Within DFT-r2SCAN, antiperovskite Rb<sub>3</sub>OBr is found to have a r2SCAN high-frequency relative permittivity of 2.81. Within DFT-r2SCAN, Ag2TeS3 in Cc is found to have a r2SCAN high-frequency relative permittivity of 8.95. Within DFT-r2SCAN, LaTiNbO<sub>6</sub> in Pna2<sub>1</sub> is found to have a r2SCAN high-frequency relative permittivity of 5.40. Within DFT-r2SCAN, MoO<sub>3</sub>·H<sub>2</sub>O in Cm is found to have a r2SCAN high-frequency relative permittivity of 4.19. In2SeS in C2/c was studied in DFT-r2SCAN, where its r2SCAN high-frequency relative permittivity equals 11.23. Within DFT-r2SCAN, LiSr<sub>4</sub>B<sub>3</sub>N<sub>6</sub> in Im-3m is found to have a r2SCAN high-frequency relative permittivity of 3.91. PbGa<sub>2</sub>S<sub>4</sub> in I4 was studied in DFT-r2SCAN, where its r2SCAN high-frequency relative permittivity equals 6.92. Cd3TeO6 in R3 was studied in DFT-r2SCAN, where its r2SCAN high-frequency relative permittivity equals 4.37. Within DFT-r2SCAN, InSiHS in P-3m1 is found to have a r2SCAN high-frequency relative permittivity of 5.94. Within DFT-r2SCAN, Rb<sub>2</sub>Zn<sub>3</sub>SiP<sub>4</sub> in C222 is found to have a r2SCAN high-frequency relative permittivity of 7.11. Ba<sub>2</sub>ScHO<sub>3</sub> in P4/nmm was studied in DFT-r2SCAN, where its r2SCAN high-frequency relative permittivity equals 4.04. Cs<sub>2</sub>NaAlH<sub>6</sub> in Fm-3m was studied in DFT-r2SCAN, where its r2SCAN high-frequency relative permittivity equals 3.45. LiYRuH<sub>6</sub> in F-43m was studied in DFT-r2SCAN, where its r2SCAN high-frequency relative permittivity equals 5.11. CsAu<sub>3</sub>S<sub>2</sub> in P-3m1 was studied in DFT-r2SCAN, where its r2SCAN high-frequency relative permittivity equals 5.58. Within DFT-r2SCAN, Na<sub>2</sub>Li<sub>2</sub>CaP<sub>2</sub> in R-3m is found to have a r2SCAN high-frequency relative permittivity of 6.51. Hg2GeSe4 in I-4 was studied in DFT-r2SCAN, where its r2SCAN high-frequency relative permittivity equals 9.43.